Calculated properties

r2SCAN meta-GGA run on WAlO4 [C2/m], Sc substituting for W, 1 in 6 finished: total magnetic moment per cell = 1 μ_B, largest atomic spin magnetic moment = 0.434 μ_B
r2SCAN meta-GGA run on monoclinic LaLi3At6 [C2, monoclinic], neutral missing lithium atom (site 2 of 3), simulation box of 30 atoms finished: total magnetic moment per cell = 0.996 μ_B, largest atomic spin magnetic moment = 0.137 μ_B
DFT-LDA run on Bi2OS2 [P4/nmm], P substituting for S (1-fold site), 5% P finished: total magnetic moment per cell = 1 μ_B, largest atomic spin magnetic moment = 0.609 μ_B
DFT (PBEsol) run on trigonal TiZr2Pb3O9 [P3m1, trigonal], neutral missing lead atom (site 1 of 3), simulation box of 30 atoms (remark: doubtful: the moment doesn't fit the electron count, so bands are partly filled on this k-mesh) finished: total magnetic moment per cell = 1.496 μ_B, largest atomic spin magnetic moment = 0.166 μ_B
DFT (PBEsol) run on orthorhombic Mn3Cs2Se4 [Ibam, orthorhombic], bismuth-for-manganese substitution (site 1 of 2), site fraction 1/12 (remark: not the ground state; doubtful: it relaxed to a cell whose proportions differ from the given one's by over 8%) finished: total magnetic moment per cell = 54 μ_B, largest atomic spin magnetic moment = 4.335 μ_B
r2SCAN+rVV10 run on orthorhombic Zn2MgS3 [Pmn21, orthorhombic], phosphorus-for-sulfur substitution (next to 1 Mg and 3 Zn), site fraction 1/12 finished: total magnetic moment per cell = 1 μ_B, largest atomic spin magnetic moment = 0.368 μ_B
rMS-RPBEl run on tetragonal VLaO4, aluminum-for-vanadium substitution, site fraction 1/8 finished: total magnetic moment per cell = 2 μ_B, largest atomic spin magnetic moment = 0.349 μ_B
DFT (PBEsol) run on Sr3AlO4H [I4/mcm], N substituting for O, 1 in 16 finished: total magnetic moment per cell = 1 μ_B, largest atomic spin magnetic moment = 0.577 μ_B
r2SCAN+D3(BJ) run on chalcopyrite InAgTe2, hafnium-for-silver substitution, site fraction 1/10 (remark: doubtful: the moment doesn't fit the electron count, so bands are partly filled on this k-mesh) finished: total magnetic moment per cell = 2.25 μ_B, largest atomic spin magnetic moment = 0.808 μ_B
r2SCAN meta-GGA run on monoclinic MnN4H8Cl2 [C2/m, monoclinic], neutral manganese antisite on the chlorine site, simulation box of 30 atoms finished: total magnetic moment per cell = 14 μ_B, largest atomic spin magnetic moment = 4.419 μ_B
r2SCAN meta-GGA run on monoclinic MoBa3O6 [P21/c, monoclinic], cesium-for-barium substitution (6-fold site), site fraction 1/12 finished: total magnetic moment per cell = 1 μ_B, largest atomic spin magnetic moment = 0.356 μ_B
DFT-LDA run on monoclinic Ge3AsP2 [C2/m, monoclinic], indium-for-germanium substitution (next to 1 Ge and 3 P), site fraction 1/18 (remark: doubtful) finished: total magnetic moment per cell = 0.122 μ_B, largest atomic spin magnetic moment = 0.009 μ_B
TASK run on rock-salt PbTe [Fm-3m], Ta substituting for Pb, 1 in 16 finished: total magnetic moment per cell = 2.998 μ_B, largest atomic spin magnetic moment = 2.044 μ_B
DFT (PBEsol) run on monoclinic In3NPAs [Cm, monoclinic], neutral missing indium atom (next to 2 N), simulation box of 36 atoms (remark: doubtful) finished: total magnetic moment per cell = 0.389 μ_B, largest atomic spin magnetic moment = 0.095 μ_B
DFT (PBEsol) run on rhombohedral MnBaS2O8 [R-3, rhombohedral], neutral hydrogen interstitial, simulation box of 36 atoms finished: total magnetic moment per cell = 14 μ_B, largest atomic spin magnetic moment = 4.125 μ_B
DFT (PBEsol) run on rhombohedral Ga4NP3 [R3m, rhombohedral], silicon-for-phosphorus substitution (site 2 of 3), site fraction 1/12 (remark: doubtful: the moment doesn't fit the electron count, so bands are partly filled on this k-mesh) finished: total magnetic moment per cell = 0.688 μ_B, largest atomic spin magnetic moment = 0.099 μ_B
r2SCAN meta-GGA run on monoclinic BiMnS2Br [C2/m, monoclinic], neutral bismuth antisite on the sulfur site (3-fold site), simulation box of 30 atoms (remark: not the ground state) finished: total magnetic moment per cell = 29 μ_B, largest atomic spin magnetic moment = 4.526 μ_B
r2SCAN+D3(BJ) run on trigonal TiBaAs2O8 [P-3, trigonal], neutral titanium antisite on the arsenic site, simulation box of 36 atoms (remark: doubtful: the cell isn't fully relaxed) finished: total magnetic moment per cell = 1 μ_B, largest atomic spin magnetic moment = 0.197 μ_B
r2SCAN meta-GGA run on orthorhombic Cu2RbBr3 [Cmcm, orthorhombic], neutral missing copper atom, simulation box of 24 atoms finished: total magnetic moment per cell = 1 μ_B, largest atomic spin magnetic moment = 0.146 μ_B
r2SCAN meta-GGA run on monoclinic RuK2O2F4 [C2/m, monoclinic], neutral hydrogen interstitial, simulation box of 36 atoms finished: total magnetic moment per cell = 1 μ_B, largest atomic spin magnetic moment = 0.472 μ_B
DFT-LDA run on orthorhombic Na2CsAs [Pmmn, orthorhombic], neutral missing arsenic atom, simulation box of 32 atoms (remark: doubtful) finished: total magnetic moment per cell = 0.000 μ_B, largest atomic spin magnetic moment = 0.000 μ_B
DFT (PBEsol) run on CuCNS [P63mc], Rh substituting for Cu, 25% Rh (remark: doubtful) finished: total magnetic moment per cell = 0.250 μ_B, largest atomic spin magnetic moment = 0.156 μ_B
optB88-vdW run on Li4OsH6 [R-3c], Co substituting for Os, 1 in 4 finished: total magnetic moment per cell = 1 μ_B, largest atomic spin magnetic moment = 0.508 μ_B
AM05 run on cubic SnZr3O8 [P-43m, cubic], bismuth-for-tin substitution, site fraction 1/4 finished: total magnetic moment per cell = 0.999 μ_B, largest atomic spin magnetic moment = 0.164 μ_B